Computed values

DFT-r2SCAN run on H_O in low-density a-InGaZnO4 (4.75 g/cm³), q = +1, d(H–In) = 1.82 Å, 2.11 Å, d_min(H···O) = 2.71 Å (remark: a learned potential made the glass; this method's wavenumbers just missed their lab check) finished: harmonic ν_max of H = 1421 cm⁻¹, H Bader charge = -0.41 e
DFT-PBEsol run on P21/c monoclinic phase of HfO2 with Ca dopants on 6.25% of cation sites and Mo co-dopants on 6.25%, zero pressure, one Hf28Ca2Mo2O64 SQS (remark: not checked against measurements) finished: one third of the trace of the optical dielectric tensor = 5.23